DFT results

| Compound | Symmetry | Functional | Remark | Result |
|---|---|---|---|---|
| LaInSe2 | R3m | r²SCAN | without LO-TO splitting | ω_max(Γ) 153 cm^-1 |
| Al4Ag3CuTa4 | P2/m | EAM (force field) | doubtful: it relaxed to a cell whose proportions differ from the given one's by over 8% | mean atomic volume 16.9 Å³/atom |